{"compound": "Zr2CS", "space_group": "R3m", "method": "RPA@r²SCAN", "heat of formation [eV/atom]": -1.56}
{"compound": "MnCo2Al", "space_group": "Fm-3m", "method": "DFT-HSE06", "average DOS within approximately ±0.2 eV of the Fermi level [states/eV per atom]": 0.426, "spin polarisation near the Fermi level [%]": -39.00, "highest spin moment of any atom [μ_B]": 3.956}
{"compound": "SrAu₂CuSn", "space_group": "I4̄m2, tetragonal", "method": "vdW-DF2", "remark": "doubtful: it relaxed to a cell whose proportions differ from the given one's by over 8%", "V/N [Å³/atom]": 25.6}
{"compound": "PtSiP2", "space_group": "P-4m2", "method": "DFT-HSE06", "theoretical bandgap [eV]": 0.00}
{"compound": "CsYS2", "space_group": "R-3m", "method": "DFT-HSE06", "theoretical minimum vertical band gap [eV]": 3.710}
{"compound": "Ba₂SrSeO₆", "space_group": "Fm3̄m, cubic", "method": "MS2", "V/N [Å³/atom]": 14.7}
{"compound": "Zr2CuAs4", "space_group": "P-4m2", "system": "-1.5% biaxial strain in the (001) plane", "method": "MACE-MPA-0 (machine-learned potential)", "softest optical mode frequency at q = 0 (negative if unstable) [cm⁻¹]": 81.55}
{"compound": "ordered Mg₀.₅Cd₂.₅Ir₂Ag", "space_group": "I4/mmm, tetragonal", "method": "DFT-HSE06", "V/N [Å³/atom]": 17.0}